Hf4SnC2S (No. 187) / r2SCAN meta-GGA / total DOS at the Fermi energy calculated with SOC: 0.33 per eV per atom
Pd3VTe4 (No. 215) / r2SCAN+rVV10 / total DOS at the Fermi energy calculated with SOC: 0.69 per eV per atom
Sc2Sn3 (Fdd2) / r2SCAN meta-GGA / total DOS at the Fermi energy calculated with SOC: 0.51 per eV per atom
La3HfN4 (No. 65) / r2SCAN meta-GGA / total DOS at the Fermi energy calculated with SOC: 0.19 per eV per atom / E_coh (SOC): 6.17 eV atom⁻¹
Sc6MgHf2 (No. 187) / r2SCAN meta-GGA / total DOS at the Fermi energy calculated with SOC: 0.67 per eV per atom / E_coh (SOC): 4.16 eV atom⁻¹
Cr2AsTe6 (No. 162) / r2SCAN+rVV10 / total DOS at the Fermi energy calculated with SOC: 0.38 per eV per atom
La12SnSi6 (Im-3) / r2SCAN meta-GGA / total DOS at the Fermi energy calculated with SOC: 0.58 per eV per atom
Ba2InSnO6 (No. 225) / r2SCAN meta-GGA / total DOS at the Fermi energy calculated with SOC: 0.60 per eV per atom
NiRh4IrGa2 (No. 123) / r2SCAN meta-GGA / total DOS at the Fermi energy calculated with SOC: 0.58 per eV per atom
Pd2PtAu3 (No. 2) / r2SCAN meta-GGA / total DOS at the Fermi energy calculated with SOC: 0.60 per eV per atom
HfFeAl (P-62m) / r2SCAN meta-GGA / total DOS at the Fermi energy calculated with SOC: 0.87 per eV per atom / E_coh (SOC): 5.02 eV atom⁻¹
Hf4NiAs (No. 97) / r2SCAN meta-GGA / total DOS at the Fermi energy calculated with SOC: 1.03 per eV per atom